First-principles data

formula, symmetry, system, functional, remark, result
Cu2Mo3Se4, P-1, r2SCAN-optimized geometry with lattice parameters a < b < c, r2SCAN, -, "product of bulk resistivity and electron mean free path ρ_0λ (constant λ, conductivity averaged over directions) 77.5 ×10⁻¹⁶ Ω m²"
Ca3Hg2, P4/mbm, r2SCAN-relaxed structure, LAK, -, "(ρ₀λ)_a, constant mean free path 17.4 ×10⁻¹⁶ Ω m²; (ρ₀λ)_c, constant mean free path 15.0 ×10⁻¹⁶ Ω m²; product of bulk resistivity and electron mean free path ρ_0λ (constant λ, conductivity averaged over directions) 16.5 ×10⁻¹⁶ Ω m²"
B2 ScCu, Pm-3m, -, LAK, not checked against measurements, ρ₀λ product (constant mean free path approximation) 8.87 ×10⁻¹⁶ Ω m²
Hf2Ge, I4/mcm, r2SCAN-relaxed structure, LAK, -, "(ρ₀λ)_a, constant mean free path 30.7 ×10⁻¹⁶ Ω m²; (ρ₀λ)_c, constant mean free path 11.4 ×10⁻¹⁶ Ω m²; product of bulk resistivity and electron mean free path ρ_0λ (constant λ, conductivity averaged over directions) 19.6 ×10⁻¹⁶ Ω m²"
gamma''-NbNi3, I4/mmm, r2SCAN-relaxed structure, r2SCAN+SOC, -, "(ρ₀λ)_a, constant mean free path 11.9 ×10⁻¹⁶ Ω m²; (ρ₀λ)_c, constant mean free path 17.9 ×10⁻¹⁶ Ω m²; product of bulk resistivity and electron mean free path ρ_0λ (constant λ, conductivity averaged over directions) 13.4 ×10⁻¹⁶ Ω m²"
YNi4Si, Cmmm, with the a axis shorter than b, LAK, not checked against measurements, "(ρ₀λ)_a, constant mean free path 15.2 ×10⁻¹⁶ Ω m²; resistivity–mean free path product for transport along b, constant-λ approximation 9.52 ×10⁻¹⁶ Ω m²; (ρ₀λ)_c, constant mean free path 10.6 ×10⁻¹⁶ Ω m²; directionally averaged resistivity–mean free path product, constant-λ approximation 11.3 ×10⁻¹⁶ Ω m²"
NiAs-type CuSn, P63/mmc, -, r2SCAN, not checked against measurements, "(ρ₀λ)_a, constant mean free path 8.77 ×10⁻¹⁶ Ω m²; (ρ₀λ)_c, constant mean free path 10.3 ×10⁻¹⁶ Ω m²; directionally averaged resistivity–mean free path product, constant-λ approximation 9.22 ×10⁻¹⁶ Ω m²"
ZrIrSn, P-62c, r2SCAN-relaxed structure, PBEsol, -, "(ρ₀λ)_a, constant mean free path 84.1 ×10⁻¹⁶ Ω m²; (ρ₀λ)_c, constant mean free path 17.1 ×10⁻¹⁶ Ω m²; product of bulk resistivity and electron mean free path ρ_0λ (constant λ, conductivity averaged over directions) 36.4 ×10⁻¹⁶ Ω m²"